DFT results

compound & space group & functional & magnetic moment per atom [μ_B/atom] \\
\hline
Mn3Al9Ge & P63/mmc & DFT (r2SCAN) & 0.0 \\
tetragonal YNi2IrB & P4/mmm & DFT (r2SCAN) & 0.0 \\
cubic Na16Ba6N & Im-3m & DFT (r2SCAN) & 0.1 \\
monoclinic BaY(BO3)2 & C2/c & DFT (r2SCAN) & 0.1 \\
cubic Ba2ScRhO6 & Fm-3m & DFT (r2SCAN) & 0.2 \\
cubic Gd3SnO & Pm-3m & DFT (r2SCAN) & 0.0 \\
Ba2LaPd & P4/nmm & DFT (r2SCAN) & 0.0 \\
HgV4O10 & C2/m & r2SCAN+U & 0.1 \\